Compound  System  Method  Remark  Result
isolated slab with 2 metal-atom layers built from bulk P42/nmc ZrO2 in the (110) orientation  indexed on a 3.6 × 3.6 × 5.2 Å cell, with 2 H2O taken up on each face per 26 Å² cell  HSE06 on r2SCAN+rVV10 geometries  the same calculation in r2SCAN+rVV10 missed its lab check; the bare film was held to its symmetry  reaction energy per H2O taken up by the bare film (negative if exothermic) -2.248 eV
a free-standing (011) film of 8 cation layers cut from polar orthorhombic (Pca21) HfO2  polar axis c, with 3 H2O taken up on each face and 1 × (H⁺ taken off on the positive face and H⁺ added on the negative face) per 37 Å² cell  r2SCAN on r2SCAN+rVV10 geometries  not checked against measurements; rough, as the bare film leaves this phase  reaction energy ΔE_rxn for H2O uptake (per cell, bare-film reference, negative if downhill) -7.705 eV